Calculated properties

Q: What does PBE+D3(BJ) give for a 2D sheet of 1T-HfS2 (P-3m1) (thickness of 4 layers)?
A: The mean distance to the nearest neighbour is 2.537 Å, the height between the outermost atoms is 20.19 Å and the mean spacing of the layers is 5.760 Å.

Q: What does DFT (PBEsol) give for the (11-20) surface of trigonal GaAlNAs (P3m1) (slab thickness = 7.1 Å)?
A: The mean distance to the nearest neighbour is 2.003 Å, the distance between the film's outermost nuclei is 6.647 Å and the shortest distance between two atoms is 1.811 Å.

Q: What does PBE+D3(BJ) give for a sheet of gray As (R-3m) (1 layer)?
A: The mean distance to the nearest neighbour is 2.491 Å, the height between the outermost atoms is 1.398 Å and the lattice constant a is 3.571 Å.

Task: estimate the DFT (PBE) result for the (10-10) surface of delafossite InCuO2 (R-3m) (3.9 Å film).
Answer: mean distance to the nearest neighbour 1.880 Å, distance between the film's outermost nuclei 3.135 Å and shortest distance between two atoms 1.744 Å

Task: estimate the DFT (PBEsol) result for the (11-20) surface of hexagonal CoAl (P-6m2) (slab thickness = 5.4 Å).
Answer: mean distance to the nearest neighbour 2.356 Å, distance between the film's outermost nuclei 4.296 Å and shortest distance between two atoms 2.337 Å

Q: What does DFT (r2SCAN) give for the (100) surface of tetragonal ThNi2P2 (P4/nmm) (slab thickness = 4.1 Å)?
A: The mean distance to the nearest neighbour is 2.347 Å, the distance between the film's outermost nuclei is 2.667 Å and the shortest distance between two atoms is 2.216 Å.

Task: estimate the DFT (PBE) result for the (010) surface of TiNbO4 (Cmmm) (3.4 Å film).
Answer: mean distance to the nearest neighbour 1.954 Å, distance between the film's outermost nuclei 2.550 Å and shortest distance between two atoms 1.945 Å

Q: What does DFT (PBEsol) give for the (11-20) surface of trigonal InAlN2 (P3m1) (slab thickness = 6.6 Å)?
A: The mean distance to the nearest neighbour is 1.903 Å, the distance between the film's outermost nuclei is 5.318 Å and the shortest distance between two atoms is 1.810 Å.

Q: What does DFT (PBEsol) give for the (001) surface of alpha-Cr (slab thickness = 7.0 Å) (remark: doubtful)?
A: The mean distance to the nearest neighbour is 2.374 Å, the distance between the film's outermost nuclei is 5.384 Å and the shortest distance between two atoms is 2.353 Å.

Task: estimate the DFT (PBEsol) result for the (10-10) surface of trigonal Zr3CN2 (P-3m1) (slab thickness = 11.3 Å).
Answer: mean distance to the nearest neighbour 2.179 Å, distance between the film's outermost nuclei 9.944 Å and shortest distance between two atoms 2.025 Å

Q: What does DFT (PBEsol) give for the (100) surface of SnP (I4mm) (11.5 Å film)?
A: The mean distance to the nearest neighbour is 2.592 Å, the distance between the film's outermost nuclei is 9.398 Å and the shortest distance between two atoms is 2.560 Å.

Q: What does DFT (PBEsol) give for the (001) surface of rock-salt SnSb (Fm-3m) (12.2 Å film)?
A: The mean distance to the nearest neighbour is 2.953 Å, the distance between the film's outermost nuclei is 9.918 Å and the shortest distance between two atoms is 2.945 Å.

Task: estimate the DFT (PBEsol) result for the (100) surface of CaGaN (P4/nmm) (8.8 Å film).
Answer: mean distance to the nearest neighbour 2.004 Å, distance between the film's outermost nuclei 7.019 Å and shortest distance between two atoms 1.789 Å

Task: estimate the DFT (PBE) result for the (010) surface of orthorhombic InGaAlAs3 (Imm2) (slab thickness = 6.2 Å).
Answer: mean distance to the nearest neighbour 2.522 Å, distance between the film's outermost nuclei 4.776 Å and shortest distance between two atoms 2.470 Å

Q: What does DFT (PBEsol) give for a thin film exposing the (010) face of KO3Cl (roughly 11 Å in thickness, outermost O sites occupied by Se)?
A: The mean distance to the nearest neighbour is 1.804 Å, the height between the outermost atoms is 11.75 Å and the distance from a replaced site to the nearest atom of the rest of the film is 2.191 Å.

Q: What does DFT (PBEsol) give for the (110) surface of FeCoB (Fmmm) (3.5 Å film)?
A: The mean distance to the nearest neighbour is 1.965 Å, the distance between the film's outermost nuclei is 2.471 Å and the shortest distance between two atoms is 1.833 Å.

Task: estimate the DFT (PBE) result for the (11-20) surface of InGaPAs (R3m) (8.3 Å film).
Answer: mean distance to the nearest neighbour 2.461 Å, distance between the film's outermost nuclei 7.176 Å and shortest distance between two atoms 2.382 Å

Q: What does DFT (PBE) give for the (110) surface of galena (PbS) (slab thickness = 8.5 Å)?
A: The mean distance to the nearest neighbour is 2.755 Å, the distance between the film's outermost nuclei is 6.477 Å and the shortest distance between two atoms is 2.751 Å.

Q: What does DFT (PBE) give for the (100) surface of tetragonal Ba2TiMnSb4 (I-4m2) (slab thickness = 8.9 Å) (remark: doubtful)?
A: The mean distance to the nearest neighbour is 2.960 Å, the distance between the film's outermost nuclei is 8.429 Å and the shortest distance between two atoms is 2.679 Å.

Q: What does DFT (PBEsol) give for the (111) surface of Cu3Au-type VIr3 (slab thickness = 8.8 Å)?
A: The mean distance to the nearest neighbour is 2.544 Å, the distance between the film's outermost nuclei is 6.482 Å and the shortest distance between two atoms is 2.513 Å.

Q: What does DFT (PBE) give for the (110) surface of anatase HfO2 (I41/amd) (5.7 Å film)?
A: The mean distance to the nearest neighbour is 1.973 Å, the distance between the film's outermost nuclei is 4.632 Å and the shortest distance between two atoms is 1.954 Å.

Task: estimate the DFT (PBEsol) result for the (100) surface of orthorhombic SnGeO4 (Pmn21) (slab thickness = 4.6 Å).
Answer: mean distance to the nearest neighbour 1.816 Å, distance between the film's outermost nuclei 4.853 Å and shortest distance between two atoms 1.655 Å

Q: What does DFT (PBEsol) give for the (11-20) surface of rhombohedral CaSrF4 (R-3m) (slab thickness = 5.9 Å)?
A: The mean distance to the nearest neighbour is 2.327 Å, the distance between the film's outermost nuclei is 4.036 Å and the shortest distance between two atoms is 2.252 Å.

Task: estimate the PBE+D3(BJ) result for a 2D sheet of 2H beta-GaSe (thickness of 2 layers).
Answer: mean distance to the nearest neighbour 2.468 Å, height between the outermost atoms 12.84 Å and mean spacing of the layers 8.005 Å

Task: estimate the DFT (PBEsol) result for the (11-20) surface of Ga3AlP2As2 (R3m) (9.8 Å film).
Answer: mean distance to the nearest neighbour 2.374 Å, distance between the film's outermost nuclei 8.528 Å and shortest distance between two atoms 2.312 Å

Task: estimate the DFT (PBEsol) result for the (11-20) surface of rhombohedral In2GaAl2As5 (R3m) (slab thickness = 8.3 Å).
Answer: mean distance to the nearest neighbour 2.494 Å, distance between the film's outermost nuclei 7.174 Å and shortest distance between two atoms 2.427 Å

Task: estimate the DFT (PBEsol) result for a 2D sheet of HfSSe.
Answer: mean distance to the nearest neighbour 2.569 Å, height between the outermost atoms 3.199 Å, lattice constant a 3.659 Å and mean distance from Hf to its 6 nearest neighbours 2.596 Å

Task: estimate the DFT (PBEsol) result for the (001) surface of NiSbSe (P213) (6.0 Å film).
Answer: mean distance to the nearest neighbour 2.405 Å, distance between the film's outermost nuclei 4.440 Å and shortest distance between two atoms 2.339 Å

Task: estimate the DFT (PBEsol) result for the (10-10) surface of hexagonal ZnSe (slab thickness = 3.4 Å).
Answer: mean distance to the nearest neighbour 2.367 Å, distance between the film's outermost nuclei 1.685 Å and shortest distance between two atoms 2.367 Å

Q: What does DFT (PBE) give for the (100) surface of monoclinic In6Al (C2/m) (slab thickness = 5.8 Å)?
A: The mean distance to the nearest neighbour is 3.132 Å, the distance between the film's outermost nuclei is 4.544 Å and the shortest distance between two atoms is 3.087 Å.

Task: estimate the DFT (r2SCAN) result for the (100) surface of monoclinic WMo (C2/m) (slab thickness = 8.9 Å).
Answer: mean distance to the nearest neighbour 2.667 Å, distance between the film's outermost nuclei 6.585 Å and shortest distance between two atoms 2.655 Å

Q: What does PBE+D3(BJ) give for a 2D sheet of rhombohedral InGaSeTe (R3m) (1-layer slab)?
A: The mean distance to the nearest neighbour is 2.648 Å, the height between the outermost atoms is 5.203 Å and the lattice constant a is 4.054 Å.